Relaxed structures from a DFT study of S on P's site at the P core of the Lomer edge dislocation in InP (F-43m)

They can include metastable forms and reference structures, such as a clean host or a free molecule. Learned potentials proposed many of the starting structures, and made any amorphous part.

The defect in the dipole's cell (In280P279S, charge +1), relaxed in r2SCAN:
560
Lattice="20.6708 -20.9767 -2.0937 20.6722 20.9767 2.0832 0 0 16.707" pbc="T T T"
In 34.496 -0.585 -0.064
In 20.721 -18.758 -0.005
P 22.872 -17.258 -0.006
P 18.748 -17.201 -0.005
In 21.262 -12.773 -0.006
In 25.394 -12.806 -0.007
In 17.207 -12.644 -0.004
In 13.131 -12.445 -0.004
P 23.346 -11.263 -0.007
P 27.553 -11.35 -0.009
P 19.283 -11.203 -0.005
P 11.021 -11.096 -0.003
P 15.231 -11.098 -0.004
In 8.952 -6.917 -0.002
In 13.091 -6.917 -0.004
In 17.184 -6.834 -0.004
In 21.191 -6.744 -0.006
In 25.338 -6.745 -0.009
In 29.543 -6.682 -0.022
In 33.813 -6.66 0.004
P 11.021 -5.535 -0.003
P 6.934 -5.435 -0.003
P 15.109 -5.435 -0.004
P 19.121 -5.229 -0.005
P 23.227 -5.227 -0.006
P 27.397 -5.179 -0.009
P 35.967 -5.152 -0.004
P 31.673 -5.08 -0.041
In 9.655 -1.226 -0.003
In 12.393 -1.226 -0.003
In 1.589 -0.766 -0.003
In 5.735 -0.848 -0.002
In 16.315 -0.848 -0.005
In 20.466 -0.767 -0.007
In 24.667 -0.733 -0.013
In 38.744 -0.727 -0.026
In 28.938 -0.633 -0.037
P 20.254 -20.202 2.086
In 23.129 -15.784 2.083
In 19.009 -15.735 2.086
P 25.284 -14.312 2.082
P 21.117 -14.249 2.083
P 17.12 -14.08 2.085
In 19.292 -9.756 2.084
In 23.355 -9.764 2.082
In 27.536 -9.806 2.081
In 11.021 -9.691 2.086
In 15.215 -9.693 2.085
P 8.922 -8.324 2.086
P 13.12 -8.323 2.085
P 17.27 -8.255 2.084
P 25.445 -8.259 2.082
P 21.31 -8.221 2.083
P 29.612 -8.211 2.081
In 11.022 -4.127 2.086
In 7.069 -4.019 2.086
In 14.977 -4.018 2.085
In 18.886 -3.767 2.083
In 22.988 -3.745 2.082
In 27.185 -3.679 2.081
In 31.342 -3.698 2.08
In 36.245 -3.667 2.079
P 9.073 -2.575 2.085
P 12.972 -2.576 2.086
P 5.263 -2.279 2.087
P 16.783 -2.279 2.084
P 20.867 -2.219 2.083
P 25.012 -2.201 2.082
P 38.391 -2.181 2.078
P 29.274 -2.093 2.081
S 34.151 -2.044 2.08
In 8.511 2.007 2.086
In 13.54 2.007 2.084
In 4.223 2.182 2.088
In 17.829 2.181 2.083
In 22.006 2.215 2.083
In 26.097 2.256 2.082
In 37.306 2.278 2.079
In 29.918 2.753 2.081
In 33.475 2.774 2.08
P 11.024 3.21 2.085
P 6.466 3.613 2.086
P 15.584 3.613 2.084
P 19.851 3.718 2.083
P 23.981 3.767 2.083
P 27.812 4.066 2.081
P 35.582 4.078 2.079
P 31.689 4.471 2.08
In 8.943 8.008 2.085
In 13.102 8.008 2.085
In 17.321 8.173 2.084
In 21.453 8.204 2.083
In 25.509 8.33 2.082
In 29.584 8.53 2.081
P 11.022 9.608 2.084
P 15.161 9.631 2.083
P 19.367 9.717 2.084
P 23.433 9.774 2.082
P 27.484 9.878 2.082
In 25.531 14.143 2.081
In 17.365 14.247 2.088
In 21.522 14.234 2.083
P 23.593 15.749 2.083
P 19.485 15.755 2.084
In 20.718 -18.758 4.177
P 22.87 -17.258 4.172
P 18.743 -17.205 4.174
In 21.262 -12.773 4.173
In 25.394 -12.806 4.171
In 17.206 -12.645 4.174
In 13.13 -12.446 4.174
P 23.346 -11.263 4.171
P 27.552 -11.35 4.171
P 19.282 -11.203 4.173
P 11.021 -11.096 4.174
P 15.23 -11.099 4.173
In 8.952 -6.918 4.175
In 13.091 -6.917 4.173
In 17.184 -6.834 4.173
In 21.191 -6.744 4.172
In 25.338 -6.745 4.172
In 29.543 -6.682 4.183
In 33.813 -6.66 4.156
P 11.021 -5.535 4.174
P 6.934 -5.435 4.175
P 15.109 -5.435 4.174
P 19.12 -5.229 4.172
P 23.227 -5.227 4.171
P 27.397 -5.179 4.172
P 35.967 -5.152 4.163
P 31.674 -5.08 4.201
In 9.655 -1.226 4.174
In 12.393 -1.226 4.174
In 1.589 -0.766 4.179
In 5.735 -0.848 4.176
In 16.315 -0.847 4.173
In 20.466 -0.767 4.173
In 24.667 -0.733 4.177
In 38.744 -0.726 4.183
In 28.938 -0.633 4.199
In 34.496 -0.585 4.223
P 7.941 0.619 4.175
P 14.107 0.618 4.173
P 3.765 0.738 4.177
P 18.285 0.737 4.172
P 22.475 0.769 4.172
P 26.684 0.83 4.173
P 36.735 0.846 4.168
P 30.581 1.363 4.165
P 32.817 1.368 4.153
In 11.024 4.803 4.174
In 6.657 5.103 4.176
In 15.391 5.103 4.173
In 19.59 5.192 4.172
In 23.71 5.235 4.171
In 27.696 5.506 4.169
In 35.693 5.513 4.171
In 31.694 5.83 4.169
P 8.922 6.445 4.175
P 13.125 6.445 4.173
P 17.434 6.666 4.173
P 21.602 6.727 4.171
P 25.598 6.894 4.17
P 29.588 7.135 4.169
P 33.799 7.136 4.168
In 11.014 11.161 4.174
In 15.175 11.173 4.173
In 19.356 11.218 4.172
In 23.423 11.221 4.17
In 27.499 11.282 4.17
P 17.263 12.726 4.173
P 25.445 12.722 4.17
P 13.092 12.764 4.173
P 21.404 12.758 4.171
In 19.736 17.234 4.172
In 23.833 17.209 4.171
P 21.853 18.761 4.171
P 34.033 -2.119 6.238
P 20.24 -20.208 6.261
In 23.128 -15.783 6.261
In 19.007 -15.738 6.264
P 25.283 -14.312 6.26
P 21.115 -14.25 6.261
P 17.118 -14.083 6.261
In 19.292 -9.756 6.261
In 23.357 -9.763 6.26
In 27.538 -9.805 6.262
In 11.021 -9.692 6.263
In 15.215 -9.694 6.262
P 8.922 -8.324 6.263
P 13.12 -8.324 6.262
P 17.269 -8.256 6.262
P 25.446 -8.259 6.261
P 21.31 -8.221 6.26
P 29.615 -8.214 6.271
In 11.022 -4.126 6.262
In 7.068 -4.018 6.263
In 14.978 -4.018 6.262
In 18.891 -3.766 6.26
In 23.003 -3.741 6.26
In 27.24 -3.666 6.262
In 36.147 -3.657 6.264
In 31.67 -3.485 6.266
P 9.072 -2.575 6.262
P 12.973 -2.576 6.263
P 5.26 -2.279 6.264
P 16.786 -2.279 6.261
P 20.875 -2.221 6.26
P 25.035 -2.207 6.26
P 38.355 -2.203 6.258
P 29.345 -2.114 6.265
In 8.51 2.007 6.264
In 13.54 2.007 6.262
In 4.222 2.182 6.266
In 17.829 2.181 6.261
In 22.006 2.215 6.261
In 26.096 2.256 6.264
In 37.301 2.267 6.274
In 29.919 2.755 6.256
In 33.474 2.753 6.258
P 11.024 3.21 6.263
P 6.465 3.613 6.264
P 15.584 3.613 6.262
P 19.851 3.718 6.261
P 23.981 3.768 6.26
P 27.812 4.067 6.256
P 35.578 4.069 6.255
P 31.698 4.465 6.251
In 8.943 8.008 6.264
In 13.102 8.008 6.262
In 17.321 8.173 6.261
In 21.453 8.204 6.26
In 25.509 8.329 6.258
In 29.584 8.529 6.258
P 11.022 9.608 6.264
P 15.161 9.631 6.263
P 19.367 9.717 6.26
P 23.433 9.774 6.259
P 27.484 9.877 6.258
In 25.531 14.142 6.259
In 17.365 14.247 6.258
In 21.522 14.234 6.26
P 23.593 15.748 6.26
P 19.485 15.755 6.26
In 20.712 -18.76 8.348
P 22.866 -17.26 8.347
P 18.734 -17.211 8.348
In 21.262 -12.773 8.348
In 25.395 -12.805 8.348
In 17.205 -12.646 8.349
P 23.347 -11.263 8.348
P 27.554 -11.349 8.35
P 19.281 -11.204 8.349
P 15.229 -11.1 8.349
In 17.185 -6.833 8.35
In 21.195 -6.742 8.348
In 25.348 -6.738 8.348
In 29.577 -6.644 8.349
In 33.807 -6.643 8.344
P 19.123 -5.229 8.348
P 23.232 -5.226 8.348
P 27.408 -5.175 8.348
P 35.977 -5.17 8.345
P 31.694 -5.049 8.343
In 16.316 -0.848 8.349
In 20.469 -0.767 8.349
In 24.675 -0.734 8.349
In 38.716 -0.73 8.348
In 34.429 -0.641 8.343
P 18.287 0.737 8.349
P 22.478 0.768 8.348
P 26.691 0.828 8.349
P 36.696 0.827 8.344
P 30.577 1.373 8.345
P 32.81 1.372 8.344
In 19.59 5.193 8.349
In 23.71 5.236 8.348
In 27.697 5.505 8.345
In 35.691 5.508 8.345
In 31.695 5.822 8.343
P 21.602 6.728 8.348
P 25.598 6.893 8.346
P 29.591 7.13 8.344
P 33.798 7.133 8.344
In 11.024 11.169 8.35
In 15.17 11.183 8.349
In 19.354 11.22 8.347
In 23.423 11.22 8.347
In 27.5 11.281 8.348
P 17.263 12.73 8.346
P 25.446 12.721 8.347
P 13.094 12.782 8.348
P 21.404 12.757 8.348
In 23.828 17.21 8.348
P 21.844 18.757 8.348
In 13.129 -12.449 8.35
P 11.021 -11.098 8.351
In 8.953 -6.917 8.351
In 13.092 -6.917 8.35
P 11.022 -5.534 8.351
P 6.934 -5.435 8.351
P 15.11 -5.435 8.35
In 9.655 -1.225 8.351
In 12.392 -1.226 8.351
In 1.58 -0.766 8.354
In 5.731 -0.848 8.353
In 28.954 -0.639 8.355
P 7.939 0.618 8.352
P 14.108 0.618 8.35
P 3.76 0.737 8.353
In 11.024 4.804 8.351
In 6.657 5.104 8.353
In 15.391 5.104 8.35
P 8.923 6.445 8.352
P 13.124 6.446 8.351
P 17.434 6.667 8.35
In 19.717 17.237 8.351
P 20.24 -20.208 10.436
In 23.128 -15.784 10.434
In 19.007 -15.738 10.433
P 25.283 -14.313 10.435
P 21.115 -14.25 10.435
P 17.118 -14.083 10.438
In 19.293 -9.756 10.437
In 23.359 -9.761 10.435
In 27.546 -9.795 10.435
In 11.022 -9.692 10.438
In 15.216 -9.694 10.437
P 8.922 -8.324 10.439
P 13.12 -8.324 10.438
P 17.27 -8.256 10.438
P 25.449 -8.257 10.435
P 21.312 -8.221 10.436
P 29.622 -8.2 10.434
In 11.023 -4.126 10.439
In 7.068 -4.018 10.44
In 14.979 -4.017 10.438
In 18.893 -3.766 10.437
In 23.007 -3.74 10.436
In 27.25 -3.66 10.435
In 36.136 -3.656 10.433
In 31.69 -3.5 10.434
P 9.073 -2.575 10.439
P 12.973 -2.576 10.439
P 5.259 -2.279 10.441
P 16.787 -2.279 10.437
P 20.877 -2.221 10.437
P 25.039 -2.207 10.436
P 38.35 -2.205 10.432
P 29.357 -2.115 10.434
P 34.028 -2.114 10.433
In 8.509 2.007 10.44
In 13.54 2.007 10.438
In 4.219 2.181 10.441
In 17.829 2.181 10.437
In 22.006 2.215 10.436
In 26.096 2.255 10.436
In 37.29 2.255 10.432
In 29.917 2.759 10.434
In 33.472 2.757 10.434
P 11.024 3.21 10.439
P 6.464 3.612 10.441
P 15.584 3.613 10.438
P 19.851 3.718 10.437
P 23.981 3.768 10.436
P 27.809 4.069 10.434
P 35.578 4.069 10.433
P 31.695 4.469 10.434
In 8.946 8.011 10.44
In 13.102 8.012 10.439
In 17.32 8.176 10.437
In 21.453 8.205 10.436
In 25.51 8.329 10.435
In 29.587 8.524 10.434
P 11.024 9.613 10.44
P 15.161 9.636 10.438
P 19.367 9.719 10.436
P 23.434 9.773 10.435
P 27.486 9.874 10.435
In 25.532 14.143 10.435
In 17.367 14.244 10.439
In 21.523 14.235 10.437
P 23.594 15.748 10.436
P 19.485 15.753 10.438
In 20.718 -18.758 12.519
P 22.87 -17.258 12.523
P 18.743 -17.205 12.523
In 21.262 -12.773 12.523
In 25.395 -12.805 12.522
In 17.207 -12.645 12.524
In 13.13 -12.446 12.526
P 23.347 -11.263 12.523
P 27.554 -11.349 12.519
P 19.283 -11.203 12.525
P 11.021 -11.097 12.527
P 15.231 -11.099 12.526
In 8.953 -6.918 12.528
In 13.092 -6.917 12.526
In 17.186 -6.834 12.526
In 21.195 -6.743 12.524
In 25.348 -6.738 12.522
In 29.577 -6.644 12.52
In 33.807 -6.643 12.522
P 11.022 -5.535 12.527
P 6.934 -5.435 12.528
P 15.11 -5.435 12.527
P 19.123 -5.229 12.525
P 23.232 -5.226 12.524
P 27.408 -5.175 12.521
P 35.977 -5.17 12.521
P 31.694 -5.049 12.525
In 9.655 -1.225 12.527
In 12.392 -1.226 12.528
In 1.579 -0.766 12.529
In 5.731 -0.848 12.529
In 16.316 -0.848 12.526
In 20.469 -0.767 12.524
In 24.675 -0.734 12.522
In 38.716 -0.73 12.516
In 28.954 -0.639 12.514
In 34.429 -0.641 12.523
P 7.939 0.618 12.528
P 14.108 0.618 12.526
P 3.76 0.737 12.53
P 18.287 0.737 12.525
P 22.478 0.768 12.524
P 26.691 0.828 12.523
P 36.696 0.827 12.52
P 30.576 1.373 12.523
P 32.81 1.372 12.523
In 11.024 4.805 12.527
In 6.658 5.104 12.528
In 15.391 5.105 12.526
In 19.589 5.194 12.525
In 23.709 5.237 12.524
In 27.696 5.505 12.524
In 35.691 5.508 12.521
In 31.695 5.822 12.525
P 8.924 6.447 12.528
P 13.125 6.448 12.527
P 17.433 6.669 12.526
P 21.601 6.73 12.525
P 25.598 6.894 12.524
P 29.591 7.131 12.524
P 33.798 7.133 12.522
In 11.024 11.174 12.527
In 15.169 11.184 12.527
In 19.356 11.218 12.526
In 23.423 11.22 12.524
In 27.5 11.281 12.522
P 17.266 12.725 12.526
P 25.446 12.721 12.523
P 13.095 12.781 12.527
P 21.405 12.757 12.525
In 19.712 17.239 12.525
In 23.826 17.211 12.524
P 21.842 18.757 12.525
P 20.254 -20.202 14.611
In 23.129 -15.783 14.611
In 19.009 -15.735 14.61
P 25.284 -14.312 14.611
P 21.117 -14.249 14.612
P 17.121 -14.08 14.614
In 19.292 -9.756 14.613
In 23.357 -9.763 14.611
In 27.537 -9.805 14.607
In 11.021 -9.691 14.615
In 15.216 -9.693 14.614
P 8.922 -8.324 14.616
P 13.12 -8.324 14.615
P 17.27 -8.255 14.614
P 25.446 -8.259 14.609
P 21.31 -8.221 14.612
P 29.615 -8.214 14.598
In 11.022 -4.127 14.616
In 7.068 -4.018 14.616
In 14.979 -4.018 14.615
In 18.891 -3.766 14.613
In 23.003 -3.742 14.611
In 27.24 -3.667 14.607
In 36.147 -3.657 14.602
In 31.67 -3.485 14.601
P 9.073 -2.575 14.615
P 12.973 -2.577 14.616
P 5.26 -2.279 14.617
P 16.786 -2.279 14.614
P 20.875 -2.221 14.613
P 25.035 -2.207 14.611
P 38.355 -2.203 14.606
P 29.345 -2.114 14.603
P 34.033 -2.119 14.628
In 8.51 2.007 14.616
In 13.54 2.007 14.614
In 4.222 2.182 14.616
In 17.829 2.181 14.613
In 22.005 2.215 14.611
In 26.096 2.257 14.607
In 37.3 2.267 14.59
In 29.919 2.755 14.612
In 33.474 2.753 14.61
P 11.024 3.21 14.615
P 6.465 3.612 14.616
P 15.584 3.613 14.614
P 19.851 3.719 14.613
P 23.981 3.768 14.612
P 27.812 4.067 14.613
P 35.578 4.069 14.611
P 31.698 4.465 14.616
In 8.946 8.011 14.616
In 13.102 8.012 14.615
In 17.32 8.176 14.615
In 21.453 8.205 14.614
In 25.509 8.329 14.612
In 29.584 8.529 14.61
P 11.024 9.613 14.615
P 15.161 9.636 14.615
P 19.367 9.719 14.616
P 23.433 9.774 14.613
P 27.484 9.877 14.612
In 25.532 14.142 14.611
In 17.367 14.244 14.614
In 21.523 14.235 14.613
P 23.594 15.748 14.612
P 19.485 15.753 14.613
P 7.941 0.619 16.705
P 14.107 0.618 16.703
P 3.765 0.738 16.706
P 18.285 0.737 16.701
P 22.475 0.769 16.7
P 26.684 0.83 16.698
P 36.735 0.846 16.696
P 30.581 1.363 16.703
P 32.816 1.368 16.714
In 11.024 4.804 16.704
In 6.657 5.104 16.705
In 15.391 5.104 16.703
In 19.59 5.193 16.702
In 23.71 5.235 16.701
In 27.696 5.506 16.7
In 35.694 5.514 16.695
In 31.694 5.83 16.699
P 8.923 6.446 16.703
P 13.125 6.446 16.703
P 17.434 6.667 16.702
P 21.602 6.728 16.702
P 25.598 6.894 16.701
P 29.588 7.134 16.699
P 33.799 7.136 16.699
In 11.024 11.169 16.705
In 15.17 11.183 16.705
In 19.354 11.22 16.705
In 23.422 11.221 16.701
In 27.499 11.282 16.7
P 17.263 12.73 16.706
P 25.445 12.722 16.7
P 13.094 12.782 16.706
P 21.404 12.758 16.701
In 19.717 17.237 16.7
In 23.828 17.21 16.701
P 21.844 18.757 16.701
